Q: What does GGA-PBEsol give for Li2PtSb [F-43m]?
A: The bulk modulus B is 90 GPa.

Q: What does GGA-PBEsol give for L12 trinickel silicide?
A: The bulk modulus B is 239 GPa.

Q: What does PET-OMAD-S (machine-learned potential) give for AlGaLi2Te4 [I-4]?
A: The bulk modulus B is 28 GPa.

Task: estimate the GGA-PBEsol result for AlN2Sc [P4/nmm] (+1.6% biaxial strain in the (001) plane).
Answer: bulk modulus B 203 GPa

Task: estimate the GGA-PBEsol result for Al2GaPSb2 [P3m1].
Answer: bulk modulus B 61 GPa

Task: estimate the GGA-PBEsol result for GaBP2 [P-4m2] (+3% biaxial strain in the (001) plane).
Answer: bulk modulus B 100 GPa

Q: What does PET-OMAD-S (machine-learned potential) give for SrFI [P4/nmm]?
A: The bulk modulus B is 22 GPa.

Q: What does GGA-PBEsol give for HfN4Nb2W [P-6m2]?
A: The bulk modulus B is 334 GPa.

Q: What does GGA-PBEsol give for AlB3N4 [P-43m] (+1.12% shear strain between [110] and [001])?
A: The bulk modulus B is 316 GPa.

Q: What does PET-OMAD-S (machine-learned potential) give for F3IRb4 [Pm-3m]?
A: The bulk modulus B is 16 GPa.

Task: estimate the AM05 result for HgS3Zn2 [P3m1].
Answer: bulk modulus B 65 GPa

Q: What does GGA-PBEsol give for AlCuIrTi [F-43m]?
A: The bulk modulus B is 195 GPa.